DFT results

InAuMgCa (C2/m), (110) surface plane, 8.2 Å film
functional: PBEsol
density of states within about 0.2 eV of the Fermi level: 0.694 states/eV per atom

Ti3In (Pm-3m)
functional: r2SCAN
lattice constant a: 4.154 Å

AlAu2Ba6 (Fmmm), (100) surface plane, 5.7 Å film
functional: r²SCAN+SOC
calculated band gap: 0.00 eV

Cu2GeSSe2 (Cmc2_1)
functional: r2SCAN
remark: doubtful
hole mass (harmonic mean over directions): 1.022 m_e

Al2Ga3P4Sb (Imm2), (010) surface plane, 7.9 Å film
functional: HSE06
remark: doubtful: it includes the strain energy of another functional's geometry
surface energy: 0.77 J/m²

CdZnPdK2Cl8 (Cm)
functional: PBEsol
density: 3.282 g/cm³
mean distance to the nearest neighbour: 2.422 Å
lattice constant a: 11.16 Å
lattice constant b: 6.579 Å
lattice constant c: 9.359 Å
β of the conventional cell: 107.9 °

Y3Se2 (R-3c), (10-11) surface plane, 5.7 Å film
functional: r²SCAN+D3(BJ)-ATM
work function: 2.96 eV

GaNiV4 (Cmmm), (100) surface plane, 7.8 Å film
functional: HISS+SOC
density of states within about 0.2 eV of the Fermi level: 0.563 states/eV per atom